We ran r2SCAN with spin–orbit coupling on electrons in MgCd3Te4 [I-42m] and found that its maximum S²σ/τ at 300 K is 1.4 ×10¹⁰ W/(m K² s), its maximum S²σ/τ at 600 K is 3.8 ×10¹⁰ W/(m K² s) and its maximum S²σ/τ at 900 K is 7.0 ×10¹⁰ W/(m K² s). When CB electrons in La<sub>2</sub>CaTe<sub>4</sub> [I-42d, #122] is calculated with r2SCAN with spin–orbit coupling, the maximum S²σ/τ at 300 K is 14 ×10¹⁰ W/(m K² s), the maximum S²σ/τ at 600 K is 31 ×10¹⁰ W/(m K² s) and the maximum S²σ/τ at 900 K is 41 ×10¹⁰ W/(m K² s).